Calculated properties

AlInGa₂P₃As (No. 6) by DFT (LDA) (remark: doubtful: it includes the strain energy of another functional's geometry) => energy of mixing from In2Ga2P3As and Al2Ga2P3As in the Amm2 structure 9.251 meV/atom